Calculated properties

| Formula | Space group | Case | Method | Remark | Result |
|---|---|---|---|---|---|
| SiO2 (amorphous, dried, strained exposed Si, 1.4 free OH/nm²) | - | reaction BCl3 → BCl2* + Cl* (opening one of the surface's Si-O bonds), 1.45 nm² slab cell, gas phase at 10 Pa | transition-state theory on ωB97M-V//r2SCAN+rVV10 | r2SCAN+rVV10 missed its lab check on sticking probabilities; one patch of a glass that a learned potential made; the product can fall back, so it assumes a further step that takes 1 s; the slab has a lower form | lg(r_net / s⁻¹) per site, competing pathways excluded, T = 150 °C 3.6; lg(r_net / s⁻¹) per site, competing pathways excluded, T = 250 °C 3.1; lg(r_net / s⁻¹) per site, competing pathways excluded, T = 350 °C 1.6; lg(r_net / s⁻¹) per site, competing pathways excluded, T = 450 °C -0.2 |
| adsorbate-free m-HfO2(001) | - | etch step *Hf + *OH + HF(g) → *Hf-F + H2O(g) (HF turning OH into H2O; once the site has reacted with 1 HF), cell area 1.06 nm² | RPBE//r2SCAN+rVV10 | not checked against measurements; a better way to the gas may need less; a lower path may exist; the surface is metastable, as it has a lower form | max_(i<j) (E_j − E_i) along the reaction path, including desorption 1.05 eV |
| the gas-phase dissociative ionization e⁻ + SiH3I → SiH2I⁺ + H + 2 e⁻ | - | - | ωB97M-V//ωB97X-D3(BJ) | not checked against measurements | thermochemical reaction threshold ΔE(0 K) 11.39 eV |
| clean (110) surface of molybdenum | - | MoO2Cl2 adsorbed on a full inhibitor layer of butanal (bound by butanal → C4H7O* + ½ H2; 5.9 per nm²), less one molecule per cell,, supercell area of 1.54 nm² | r2SCAN+rVV10 | the adsorbed precursor is ionized, so this holds only at about one per cell | shortest distance from the molecule's Mo to an inhibitor's H 3.01 angstrom; z-position of the precursor Mo relative to the top heavy atom of the undisturbed layer 0.4 angstrom; net QTAIM (Bader) charge of the adsorbed species -0.50 e |
| atomic F adsorbed on bare WC(0001), ending in W | - | adsorbate loading of 1.14 per nm² | rev-vdW-DF2 | the same calculation in r2SCAN+rVV10 missed its lab check | ΔE_ads (negative means binding) -5.26 eV; adsorption energy referenced to half a gas-phase F2 molecule -4.08 eV |
| 4H-carborundum | - | phosphorus interstitial (P_{i}), in the energetically most favorable arrangement on its migration route | PBEsol | a rival form or path lies close; not checked against measurements | P_min (q = -1, E_F at VBM), lowest principal value of the elastic dipole tensor P_ij (P > 0 for expansion) 23.7 eV; middle of the three eigenvalues of the elastic dipole P, charge state q = -1, Fermi level pinned at the VBM, P > 0 for expansion 32.0 eV; most positive principal value of the elastic dipole tensor for charge state -1, Fermi level pinned at the VBM (positive for an expansive defect) 37.1 eV |
| the reaction Ru(acac)2(CO)2* → Ru(acac)2(CO)* + CO* on Ru(0001) precovered with 5.0 H per nm² | - | 1.59 nm² cell, acac: acetylacetonate | harmonic transition-state theory on rev-vdW-DF2 | this method missed its lab check on clean surfaces' barriers; the search may have missed a lower arrangement of the layer; may be too fast, as any rise to the separated fragments isn't counted | log10(k_f/s⁻¹) at 200 °C 11.6; log10(k_f/s⁻¹) at 300 °C 11.8; log10(k_f/s⁻¹) at 400 °C 11.9 |
| perovskite modification of LaScO3 | - | biaxially strained (001) film, ε = +3%, space group P21/m, pseudo-cubic frame with a ≤ b | PBEsol | the same calculation in PBEsol on the r2SCAN+rVV10 structure missed its lab check | ε_∞,aa 5.10; optical dielectric constant along the b axis 4.93; ε_∞ along c 5.12 |
| clean RuAl(110) | - | C atom (in C2H5N; bonded to 2 H and N, and to Ru of the surface) of reacted Ta(NMe2)5 (split into C8H24N4Ta (on Al and Ru), C2H5N (on Al and Ru) and H (on Ru)), coverage = 1.00/nm2 | r2SCAN+rVV10 | other products may be lower | smallest bond length d(C–H) 1.08 angstrom; largest bond length d(C–H) 1.09 angstrom; bond length d(C-N) 1.39 angstrom; adsorbate–surface C–Ru bond length 2.12 angstrom; height along the surface normal, measured from the adsorbate-free slab's topmost heavy atom 2.1 angstrom |
| the gas-phase dissociative ionization e⁻ + Ti(NMe2)(OH)3 → Ti(OH)3 + NMe2⁺ + 2 e⁻ | - | - | B2GP-PLYP-D3(BJ)//ωB97X-D3(BJ) | not checked against measurements; a ground state's spin is unsure; the ion is taken intact, though it has a lower isomer | thermochemical reaction threshold ΔE(0 K) 11.95 eV |
| M-phase (P21/c) Hf0.5Zr0.5O2 (-101) film with 8 layers of metal ions and vacuum on both sides | - | alternating Hf and Zr planes, 1 O replaced by NH per 35 Å² cell on each surface | HSE06 on r2SCAN+rVV10 geometries | not checked against measurements; sensitive to the arrangement of H | magnitude of the vacuum-level step across the film 0.01 eV; ionisation potential shift relative to the clean slab (measured from the bulk valence band maximum, averaged over the two faces) -0.34 eV |
| InGaZnO4 quenched into the amorphous state at 270 K ps⁻¹ | - | 24 In atoms, pristine, quenched model 7 | r2SCAN with semicore states | such values missed their lab check, which had only other elements; a learned potential made the glass | mean absolute C_Q(¹¹⁵In) (all sites) 225 MHz; average magnitude of C_Q(¹¹⁵In) for the 9 In atoms bonded to 5 O 250 MHz; average magnitude of C_Q(¹¹⁵In) for the 13 In atoms bonded to 6 O 207 MHz |
| CuCl + SiH2Cl2 → Cu(SiHCl2) + HCl silylation transition state in the gas phase | - | S = 0 pathway | ωB97X-D3(BJ) | - | length of the Cu-Cl bond being cleaved 2.15 angstrom; Mayer bond order of the breaking Cu–Cl bond 0.81; length of the H-Si bond being cleaved 2.57 angstrom; Mayer bond order of the breaking H–Si bond 0.13; length of the forming Cu–Si bond 2.26 angstrom; MBO(Cu···Si) for the bond being formed 0.85 |
| hydroxyl-covered hexagonal La2O3(0001) bearing 10.0 OH groups per square nanometer | - | surface O atom (bonded to H and 2 La; accepting an H bond from O; level with the surface's top heavy atom) | r2SCAN on r2SCAN+rVV10 geometries | one of several forms of this termination; the surface is metastable, as it has a lower form | ground-state Bader charge of O -1.32 e |
| As dangling bond with one As, one Ga and one In back-bond near the Al2O3/As-terminated In0.5Ga0.5As(001) interface | - | 1.3 Å into the In0.5Ga0.5As from interface 1, the upper As-terminated (001) face of In0.5Ga0.5As against Al2O3, total charge 0, reaction: As-H + HF → As-F + H2 | HSE06 | one path at one site in one model; an end point may not be fully relaxed; more than one step, with one saddle converged; the path dips below its start; not checked against measurements | forward energy barrier 1.50 eV |
| aqueous scission of the silicon–oxygen bond in Si(OSiH3)F2-OSiH3 (a molecular model for SiO2) by HF in the presence of H3O⁺ | - | associative mechanism, 3 additional explicit waters, preformed etchant complex at 1 mol/L | ωB97M-V/SMD//B3LYP-D4 | this method missed its lab check | Gibbs free energy of activation ΔG‡ at 25 °C for the greatest climb from the reactants or any previously reached minimum 47.5 kJ mol⁻¹; log10 of the pseudo-first-order Eyring rate constant per bond in s⁻¹ at 25 °C and 1 mol/L preassociated etchant 4.5 |
| copper dialuminide (CuAl2) | I4/mcm | sulfur interstitial (S_{i}) | r2SCAN | not checked against measurements | E_f − E_f,min for S sites, Cu-rich limit bounded by zero native defect formation energy 0.27 eV; E_f − E_f,min for S sites, Al-rich limit bounded by zero native defect formation energy 0.00 eV; formation energy relative to the most stable S site, at the midpoint of the chemical potential range 0.05 eV |
| saddle point for the gas-phase GeCl4 + BH3 → GeHCl3 + BH2Cl ligand-exchange reaction | - | S = 0 pathway | ωB97X-D3(BJ) | - | length of the forming B–Cl bond 1.95 angstrom; MBO(B···Cl) for the bond being formed 0.78 |
| a-Si3N4 with 4.3 NH2/nm² and 4.3 NH/nm² | - | reaction [C2H3O2]* + HfCp(NMe2)3 → NMe2* + [C2H3O2]Hf(C5H5)(NMe2)2 (HfCp(NMe2)3 = (cyclopentadienyl)tris(dimethylamido)hafnium) at a full inhibitor layer of acetic acid (bound by AcOH + NH2* → C2H3O2* + NH3; 4.3 per nm²), less one molecule per cell,, supercell area of 1.16 nm² | rev-vdW-DF2//r2SCAN+rVV10 | not checked against measurements; from a constrained structure, not a true saddle; its edge-sharing tetrahedra may be unusually reactive; one patch of a glass that a learned potential made; the slab has a lower form | TS energy relative to separated reactants 0.91 eV; E_a from the adsorbed state 1.63 eV |
| bare monoclinic ZrO2(-111) | - | etch step CF3I(g) → CF3 (on 1 O and 1 Zr) + I (on 2 Zr) (CF3I breaking its C-I bond), 1.33 nm² cell | transition-state theory on RPBE//r2SCAN+rVV10 | not checked against measurements | common logarithm of the rate in s⁻¹ per empty site for crossing the barrier from the gas at 1 Torr and 25 °C -39.0; common logarithm of the rate in s⁻¹ per empty site for crossing the barrier from the gas at 1 Torr and 250 °C -21.9; common logarithm of the rate in s⁻¹ per empty site for crossing the barrier from the gas at 1 Torr and 600 °C -12.5 |
| Cl substituting for Rh at the Σ3 (112)[1-10] symmetric tilt grain boundary in RhAl with the CsCl structure | - | lowest-energy site, one solute atom per 0.87 nm² | r2SCAN | - | minimum Cl-Rh distance from the solute 2.30 angstrom; minimum Cl-Al distance from the solute 2.38 angstrom; Cl solute charge from Bader analysis -0.97 e; Voronoi cell volume of the Cl solute 14.9 Å3 |
| dipolar dissociation (DD) channel e⁻ + NbF2Cl2 → Cl⁻ + [NbF2Cl]⁺ + e⁻ (gas phase) | - | - | B2GP-PLYP-D3(BJ)//ωB97X-D3(BJ) | not checked against measurements | thermochemical reaction threshold ΔE(0 K) 8.89 eV |
| gaseous MoCl3 | - | - | PBE0-D3(BJ) | - | coordination bond length Mo-Cl, central atom to ligand 2.239 angstrom; intrinsic atomic orbital charge on the central Mo 1.01 e; Bader partial charge on the Mo centre 1.56 e |
| wurtzite aluminium nitride | P63mc | zinc-hydrogen pair (Zn_{Al}–H_{i}), ground-state structure at each charge state q | r2SCAN | the pair may not be bound; not checked against measurements | P_min (q = -2, E_F at VBM), lowest principal value of the elastic dipole tensor P_ij (P > 0 for expansion) 1.7 eV; middle of the three eigenvalues of the elastic dipole P, charge state q = -2, Fermi level pinned at the VBM, P > 0 for expansion 16.0 eV; most positive principal value of the elastic dipole tensor for charge state -2, Fermi level pinned at the VBM (positive for an expansive defect) 16.4 eV |